First-principles data

A Ga atom (neighbours O at 1.85, 1.86 and 1.91 Å; H at 1.58 Å; nearest metal In at 2.99 Å; 1.58 Å from the defect) at an O vacancy holding two H (charge +1; as one H on metal and a hydroxyl; the missing O was bonded to 2 In and 1 Ga; nearest metals Ga at 1.9 Å, In at 2.4 Å, In at 2.5 Å, Zn at 3.2 Å and Zn at 3.7 Å) in amorphous In-Ga-Zn oxide (In:Ga:Zn = 5:1:6) was studied in r²SCAN (remark: a learned potential made the glass; this form is never the stable one in HSE06), where its net s spin on the atom (in its PAW sphere) equals 0.012 electrons, its net p spin on the atom (in its PAW sphere) equals 0.015 electrons and its net d spin on the atom (in its PAW sphere) equals 0.002 electrons.
Within r2SCAN+rVV10//rev-vdW-DF2, the reaction cyclo[CH(SiH2)CHCHCHCH]* → cyclo[CH(SiH)CHCHCHCH]* + H* on Ni/Si-terminated NiSi(111) (remark: not checked against measurements) is found to have a reaction energy (each species adsorbed separately) of -0.40 eV.
a single Mo adatom on one layer of pseudomorphic Ag on W(110) was studied in GGA-PBEsol (remark: not checked against measurements; the clean slab's structure differs between functionals; the added element's arrangement is assumed), where its hopping diffusion barrier in the easiest direction equals 0.266 eV.
the gas-phase dissociation LaCl2(OiPr) → LaCl2 + OiPr was studied in PBE0-D3(BJ)//ωB97X-D3(BJ) (remark: not checked against measurements), where its bond dissociation energy at 0 K equals 4.86 eV.